Calculated properties

RPBE ΔSCF on r²SCAN+rVV10 geometries gives a surface Ir atom (bonded to H and 9 Ir, and to Si of the adsorbate; 0.1 Å above the adsorbate-free surface's top heavy atom; one of 2 alike) beside reacted SiH2Cl2 (split into Cl2Si (on Ir) and 2 × H (on Ir)) on bare Ir(111) (coverage 0.98 per nm²) (remark: its lab check passed, but had no case like this; other products may be lower) a core-level Ir 4f7/2 binding energy (from the Fermi level, calibrated to one measured line) of 60.61 eV and a core-level Ir 4f7/2 binding-energy shift (relative to the substrate's own line) of -0.20 eV.